{"compound": "H at an interstitial site near the interface between (11-20)-oriented 4H-SiC and its SiO2 overlayer", "system": "2.2 Å into the amorphous SiO2 from interface 1, bonded to 1 O at charge +1, bonded to 1 O at charge -1", "method": "HSE06", "remark": "one site in one model; a metastable level; the defect moves or rebonds away from this site; the H stays a proton, with its electrons on the stack's own atoms; its depth differs with its charge; this method missed its lab check; includes rebonding", "optical transition level for charge -1 → 0 above EV of 4H-SiC [eV]": 0.94, "E_relax after vertical transition (-1 → 0) [eV]": 1.11, "ΔQ between the relaxed geometries of charge states 0 and -1 [amu^½ Å]": 3.7}